First-principles data

Crystal & Space group & System & Theory & Result \\
\hline
WMoSi$_{4}$ & Cmme & neutral Mo on the W site, periodic cell with 36 atoms & GGA-PBEsol & density of electronic states g(E) within roughly 0.4 eV on either side of the Fermi level 0.118 states/eV per atom \\
FeB & Cmcm & substitutional Cr on the Fe site, dopant: Cr, 25% & r²SCAN & density of electronic states g(E) within roughly 0.4 eV on either side of the Fermi level 0.437 states/eV per atom; degree of spin polarisation around E$_{F}$ -26.22 %; net spin magnetic moment per cell 6.933 μ_B; maximum local spin moment 2.048 μ_B \\